DFT results

r2SCAN+rVV10 run on bare tungsten(110), bis(cyclopentadienyl)cobalt adsorbed, 1.13 nm² supercell (remark: the adsorbed molecule has a nearly broken bond) finished: d_min(Co_molecule–W_surface) = 2.51 Å, d_min(C_molecule–W_surface) = 2.20 Å, maximum Co-C bond strain in the molecule on adsorption = 109 %, q_Bader of the adsorbed molecule = -1.59 e